Simulation summary

HSE06 run on copper cadmium hafnium sulfide (Cu₂CdHfS₄) (I4̄) finished: theoretical smallest valence-to-conduction band separation at the same k-point = 2.79 eV, bandgap calculated with spin–orbit coupling (SOC) = 2.44 eV